First-principles data

Formula  Symmetry  System  Functional  Remark  Result
Ra3BaF8  Pm-3m, no. 221  -  GGA-PBEsol  -  average ε_∞ 2.440; static refractive index n(0) averaged over directions 1.562; signed birefringence (n_ε − n_ω) 0.000
rhombohedral NbKO3  -  +1.6% biaxial strain in the (11-20) plane  DD-PBE0  -  computed smallest valence-to-conduction band gap at the same k-point 4.917 eV
Al3In2N3P2  R3m, no. 160  -  BLYP  -  density of electronic states g(E) within roughly 0.2 eV on either side of the Fermi level 0.077 states/eV per atom
TaW2Mo  Immm  -  WC  -  density of electronic states g(E) within roughly 0.4 eV on either side of the Fermi level 0.444 states/eV per atom
Be3CdS3Se  Pmm2, no. 25  -  MACE-MPA-0 (machine-learned potential)  -  lowest Γ-point phonon frequency excluding acoustic modes (imaginary reported as negative) 68.08 cm^-1
cristobalite-type PNO  I2_12_12_1, no. 24  +1% biaxial strain in the (010) plane  r²SCAN  -  strain energy 1.075 meV atom⁻¹; average of the two in-plane principal stresses (tension taken as positive) 1.986 GPa
TaNb2HfN4  P3m1, no. 156  -  r²SCAN  -  E_form -1.41 eV atom⁻¹
BiCa4Te2Br  I4/mmm, no. 139  -  r2SCAN+D4  without LO-TO splitting  top zone-centre optical mode 183 cm^-1
Ba3Fe2S6  I4/mmm  -  PET-OMat-S (machine-learned potential)  not the ground state  lowest Γ-point phonon frequency excluding acoustic modes (imaginary reported as negative) 38.03 cm^-1
AlGaMgSe2Te2  P1, no. 1  -  r²SCAN  -  a-axis length 5.974 Å; b 6.042 Å; cell length c 6.970 Å; ρ_calc 4.348 g/cc; mean NN distance 2.501 Å; Se–neighbour distance averaged over the 3 closest atoms 2.483 Å
Zr2AuZn  I4/mmm  -  r²SCAN  -  density of electronic states g(E) within roughly 0.2 eV on either side of the Fermi level 0.940 states/eV per atom; average electron speed at the Fermi level 4.658 10⁵ m/s; c-axis Drude plasma frequency 5.067 eV; product of resistivity and electron mean free path, averaged over directions 7.681 10⁻¹⁶ Ω m²; in-plane ρ_0 × λ (⊥ c) 6.572 10⁻¹⁶ Ω m²; c-axis resistivity scaling figure of merit (ρ_0λ) 11.60 10⁻¹⁶ Ω m²
CaGaAsO  P63mc  -  r²SCAN  -  hole conductivity effective mass (directional harmonic mean) 0.235 m_e
Zn3Au4  I4/mmm, no. 139  -  PET-OMat-S (machine-learned potential)  -  E_form -0.17 eV atom⁻¹
NbHf3N4  Pmmm, no. 47  -  HSE  -  volume per atom 11.3 Å³ per atom
MgYCo4  F-43m  -  GGA-PBEsol  -  density of electronic states g(E) within roughly 0.2 eV on either side of the Fermi level 1.269 states/eV per atom; degree of spin polarisation around E_F -71.86 %; G_H 43.92 GPa; Young's modulus (Voigt–Reuss–Hill average) 119.1 GPa; elastic constant C11 179.7 GPa; elastic constant C12 117.0 GPa
Mg3N2  P6_3/mmc, no. 194  -  HSE  -  lowest Γ-point phonon frequency excluding acoustic modes (imaginary reported as negative) 143.1 cm^-1
Ga3InSc2N6  P-3m1, no. 164  -  GAM  -  volume per atom 11.1 Å³ per atom
PbSnZn2Sb4  I-4, no. 82  -  N12  -  volume per atom 32.1 Å³ per atom
Ba4SSe3  P4/mmm, no. 123  -  GGA-PBEsol  -  lowest Γ-point phonon frequency excluding acoustic modes (imaginary reported as negative) 38.65 cm^-1; average ε_∞ 5.371; lattice thermal conductivity (κ_xx + κ_yy + κ_zz)/3 at room temperature 4.796 W/(m·K); lattice thermal conductivity perpendicular to the c axis at room temperature 5.156 W/(m·K); c-axis phonon thermal conductivity κ_ph at room temperature 4.077 W/(m·K); mean κ_lat of the monoisotopic crystal at room temperature 4.849 W/(m·K)
Sn3HfO8  P2/m, no. 10  -  GAM  -  computed band gap 1.42 eV
AgZr2Al  P4/mmm  on the lattice of MgZr2Al  r²SCAN  -  mean NN distance 3.015 Å; mean Ag-site bond distance (CN = 12) 3.143 Å
PtSrBaBr  P2_1/m, no. 11  -  HSEsol  -  bulk modulus K 33 GPa
Cu4As  I4/m  +2.4% uniaxial strain along [110], other dimensions held  PET-OMAD-S (machine-learned potential)  without LO-TO splitting  top zone-centre optical mode 189 cm^-1
GaB3N4  Pm, no. 6  -  GFN1-xTB (tight binding)  -  lowest Γ-point phonon frequency excluding acoustic modes (imaginary reported as negative) 155.8 cm^-1